{"formula": "ordered GeIn0.5Ga0.5BiSe", "sg": "P3m1, no. 156", "case": "1/1 superlattice", "xc": "r2SCAN+D3(BJ)", "enthalpy of formation [eV atom⁻¹]": -0.22}
{"formula": "CoPdMnNi", "sg": "R3m", "case": "1 + 1 superlattice", "xc": "vdW-DF-cx", "remark": "doubtful: it includes the strain energy of another functional's geometry", "enthalpy of formation [eV atom⁻¹]": 0.13}
{"formula": "Ti2ON", "sg": "P-62m, no. 189", "case": "1/1 superlattice", "xc": "DFT-PBEsol", "enthalpy of formation [eV atom⁻¹]": -2.16}
{"formula": "RuN2", "sg": "Pnnm", "xc": "PET-OMat-S (machine-learned potential)", "enthalpy of formation [eV atom⁻¹]": 0.27}
{"formula": "Zr2SnPt", "sg": "Amm2, no. 38", "case": "1/1 superlattice", "xc": "DFT-r2SCAN", "remark": "doubtful: it includes the strain energy of another functional's geometry", "enthalpy of formation [eV atom⁻¹]": -0.77}
{"formula": "Ca3MgN", "sg": "Pm-3m, no. 221", "xc": "DFT (LDA)", "remark": "doubtful: it includes the strain energy of another functional's geometry", "enthalpy of formation [eV atom⁻¹]": -0.72}
{"formula": "LuNiAl2", "sg": "Cmcm, no. 63", "xc": "DFT-PBEsol", "enthalpy of formation [eV atom⁻¹]": -0.65}
{"formula": "CaUSi4", "sg": "I-4m2, no. 119", "case": "1/1 superlattice", "xc": "optB86b-vdW", "remark": "doubtful: it includes the strain energy of another functional's geometry", "enthalpy of formation [eV atom⁻¹]": -0.30}
{"formula": "YCd3", "sg": "Fm-3m", "xc": "PET-OMAD-S (machine-learned potential)", "enthalpy of formation [eV atom⁻¹]": -0.33}
{"formula": "Rb2ZrI3Br3", "sg": "R3m", "case": "1 + 1 superlattice", "xc": "DFT-PBEsol", "enthalpy of formation [eV atom⁻¹]": -1.60}
{"formula": "Hf4ZnSn", "sg": "P4/mmm, no. 123", "case": "1/1 superlattice", "xc": "MACE-MPA-0 (machine-learned potential)", "enthalpy of formation [eV atom⁻¹]": -0.19}
{"formula": "Bi2TaVO8", "sg": "I-4m2", "case": "1 + 1 superlattice", "xc": "DFT-HSE06", "enthalpy of formation [eV atom⁻¹]": -2.07}